{"compound": "NiNa₄TeO₆", "space_group": "P1̄, #2", "system": "at a temperature of 600 K", "method": "r2SCAN+U", "lattice thermal conductivity within one 100 nm grain (a) [W/(m K)]": 1.8, "lattice thermal conductivity within one 100 nm grain (b) [W/(m K)]": 1.4, "lattice thermal conductivity within one 100 nm grain (c) [W/(m K)]": 1.4}
{"compound": "BaTa2O6", "space_group": "Pbam", "system": "at 300 K", "method": "r2SCAN", "median speed (heat carriers along the worst direction) [km/s]": 1.7, "median lifetime (heat carriers along the worst direction) [ps]": 8.7}
{"compound": "NaYO₂ (sodium yttrium oxide)", "space_group": "C2/c, #15", "system": "at a temperature of 300 K", "method": "r2SCAN", "frequency below which heat is carried (50%) [cm-1]": 69, "frequency below which heat is carried (90%) [cm-1]": 225}
{"compound": "Ca₂BaSb₂", "space_group": "P3̄m1, #164", "method": "r2SCAN+SOC", "undoped conductivity over relaxation time (a, 900 K) [×10¹⁸ per Ω m s]": 0.0021, "undoped conductivity over relaxation time (c, 900 K) [×10¹⁸ per Ω m s]": 0.0014}
{"compound": "Ba3Sr2Si2N6", "space_group": "C2/c", "system": "at 600 K", "method": "r2SCAN", "cubic forces at classical thermal displacements percent of harmonic": 21, "four phonon percent of heat carrying phonons scattering": 16, "tunnelling percent of conductivity": 29}
{"compound": "LiP (lithium monophosphide)", "space_group": "P2₁/c, #14", "method": "r2SCAN", "rms displacement at 298 K (Li, a) [Å]": 0.157, "rms displacement at 298 K (Li, b) [Å]": 0.129, "rms displacement at 298 K (Li, c) [Å]": 0.167, "rms displacement at 298 K (P, a) [Å]": 0.101, "rms displacement at 298 K (P, b) [Å]": 0.098, "rms displacement at 298 K (P, c) [Å]": 0.102}
{"compound": "Rb2NiO2", "space_group": "I4/mmm", "method": "r2SCAN+U", "highest phonon frequency [cm-1]": 887, "highest longitudinal phonon frequency at gamma [cm-1]": 887, "mean phonon frequency [cm-1]": 210, "Debye temperature of the mean phonon frequency [K]": 402, "widest phonon gap [cm-1]": 439, "zero point energy [meV/atom]": 39.0}
{"compound": "SrB6", "space_group": "Pm-3m", "system": "holes", "method": "r2SCAN+SOC", "remark": "The undoped crystal's own electrons and holes change the coefficient by 10 μV/K or more up to 10¹⁹ per cm³ at 300 K, up to 10²⁰ at 600 K and up to 10²⁰ at 900 K, and the second set's often at heavier doping and lower temperature too. Those values hang on the gap, and on giving electrons and holes the same relaxation time. r2SCAN usually makes a gap too narrow. HSE06 gives these bands a gap of 0.41 eV", "highest power factor over relaxation time (300 K) [×10¹⁰ W/(m K² s)]": 13, "highest power factor over relaxation time (600 K) [×10¹⁰ W/(m K² s)]": 38, "highest power factor over relaxation time (900 K) [×10¹⁰ W/(m K² s)]": 68}
{"compound": "SiAs4Se8", "space_group": "F-43m", "system": "electrons", "method": "r2SCAN+SOC", "remark": "The undoped crystal's own electrons and holes change the coefficient by 10 μV/K or more up to 10¹⁹ per cm³ at 900 K, and the second set's often at heavier doping and lower temperature too. Those values hang on the gap, and on giving electrons and holes the same relaxation time. r2SCAN usually makes a gap too narrow. HSE06 gives these bands a gap of 0.98 eV", "highest power factor over relaxation time (300 K) [×10¹⁰ W/(m K² s)]": 7.8, "highest power factor over relaxation time (600 K) [×10¹⁰ W/(m K² s)]": 21, "highest power factor over relaxation time (900 K) [×10¹⁰ W/(m K² s)]": 35}
{"compound": "CAs2O5", "space_group": "P1", "method": "r2SCAN and r2SCAN+rVV10", "remark": "signs depend on the cell's orientation", "Pockels coefficient (r22) [pm/V]": 7.62, "Pockels coefficient (r11) [pm/V]": -4.72, "Pockels coefficient (r62) [pm/V]": -3.42, "Pockels coefficient (r42) [pm/V]": -3.26, "Pockels coefficient (r23) [pm/V]": -2.87, "Pockels coefficient (r43) [pm/V]": 2.64}
{"compound": "VTiO₄", "space_group": "Pmn2₁, #31", "system": "at a temperature of 600 K", "method": "r2SCAN+U", "median free path (heat carriers) [nm]": 12, "median speed (heat carriers) [km/s]": 3.8, "median lifetime (heat carriers) [ps]": 2.9}
{"compound": "Pd7Cu", "space_group": "Fm-3m", "method": "r2SCAN", "volume [Å³ per atom]": 15}
{"compound": "Nb₆Ba₃Si₄O₂₆", "space_group": "P6̄2m, #189", "method": "r2SCAN", "largest electrons' part of the Pockels coefficient [pm/V]": 0.37}
{"compound": "NdSeF", "space_group": "P4/nmm", "method": "r2SCAN", "rms displacement along one axis at 298 K (Nd) [Å]": 0.074, "rms displacement along one axis at 298 K (Se) [Å]": 0.079, "rms displacement along one axis at 298 K (F) [Å]": 0.095}
{"compound": "Cu₂Bi₂O₂TeSe", "space_group": "P4mm, #99", "method": "r2SCAN", "largest longitudinal e [C/m²]": 0.78, "largest longitudinal d [pC/N]": 7.8, "largest shear d [pC/N]": 12.0, "size of hydrostatic d [pC/N]": 7.7, "largest longitudinal g [mV m/N]": 21.2, "largest thickness coupling k2 [%]": 1.7}
{"compound": "Ga₅AgTe₈", "space_group": "C2, #5", "method": "HSE06+SOC", "undoped conductivity over relaxation time (third, 300 K) [×10¹⁸ per Ω m s]": 1.2e-05, "undoped conductivity over relaxation time (third, 600 K) [×10¹⁸ per Ω m s]": 0.0095, "undoped conductivity over relaxation time (third, 900 K) [×10¹⁸ per Ω m s]": 0.12}